When a surface N atom (bonded to 5 Ti, and to Si of the adsorbate; 0.2 Å above the adsorbate-free surface's top heavy atom) beside reacted SiMe3Cl (split into C3H9Si (on N and Ti) and Cl (on Ti)) on bare TiN(100) (coverage 0.86 per nm²) is calculated with r2SCAN+rVV10 (remark: other products may be lower), the smallest bonded N–Ti distance is 2.24 Å, the longest N-Ti bond distance is 2.38 Å and the bond length between surface N and adsorbate Si is 1.76 Å.